{"compound": "hexagonal Ru (ruthenium)", "space_group": "P6₃/mmc", "system": "In solute–vacancy exchange jump into a neighboring Ru site, jump vector (0.33, 0.67, 0.5) in fractional coordinates, jump length 2.64 Å", "method": "RPBE", "remark": "not checked against measurements", "saddle-point energy relative to the initial state [eV]": 0.78}